First-principles data

gallium nitride, complex formed by Li replacing Ga and a N-site vacancy, charge 0, spin 1/2, about Cs symmetry, nucleus: Ga with 4 N at 1.93 to 1.98 Å, 6.21 Å from the atom with the most spin | PBEsol on HSE06 geometries (remark: this charge is never the stable one; rough, as it's sensitive to the k-mesh; the isotropic part lacks core polarization) | ⁶⁹Ga isotropic hyperfine coupling 24.9 MHz | anisotropic part (A∥ − a_iso)/2 of the ⁶⁹Ga hyperfine interaction 1.27 MHz